Calculated properties

r2SCAN meta-GGA run on Ge (space group Fd-3m), coherent twin boundary on (111), under 3% tensile strain along the plane's normal, counting the work against that constant stress (remark: not checked against measurements) finished: fault energy per unit area = 28.9 mJ/m²